Si-N bond breaking by F⁻(aq) in SiCN modeled as a Si(NH₂)₃-N(CH₃)₂ cluster, with 3 extra explicit water molecules and 1 M etchant, via an associative route
functional: PBE0-D3(BJ)/SMD//B3LYP-D4
remark: this method missed its lab check; the change with temperature is unreliable; ωB97M-V's Si-N barriers are far below those from measured etch rates
log10 of the Eyring rate constant per bond (s⁻¹) at 80 °C and 1 M etchant: 0.1

bond-breaking attack by aqueous OH⁻, with N(CH₃)₄⁺ present, on the Si–C bond of the low-k SiOCH model cluster SiF₃–CH₃, associative route in 1 M pre-associated etchant with 3 extra explicit solvent waters
functional: PBE0-D3(BJ)/SMD//B3LYP-D4
remark: this method missed its lab check; the change with temperature is unreliable
log10 of the per-bond transition state theory rate in s⁻¹ at 80 °C with 1 M preformed etchant complex: -8.5